DFT results

Within LDA on r2SCAN+rVV10 geometries, a free-standing (001) film of 6 cation layers cut from polar orthorhombic (Pca21) ZrO2 (polar axis c, 1×2 cell, with 2 × (OH⁻ added on the positive face and H⁺ added on the negative face), doped with 1 Ba for Zr and 1 O vacancy per 53 Å² cell, dopants in the middle layers) (remark: not checked against measurements) is found to have a ΔE_sol per Ba, B1 BaO → m-ZrO2 of 0.166 eV per Ba.